Calculated properties

transition-state theory on rev-vdW-DF2//r2SCAN+rVV10 run on amorphous HfO2 with 6.7 OH/nm² after Ru(chd)(CO)3 → Ru(chd)(CO)2* + CO, reaction Ru(chd)(CO)2* + H2 → Ru(chd)(CO)(H2)* + CO, 1.19 nm² supercell, gas pressure 10 Pa (remark: not checked against measurements; one patch of a glass that a learned potential made; with estimated vibrations) finished: log10 k_fwd (k_fwd in s⁻¹, adsorbed reactant) at 250 °C = -2.4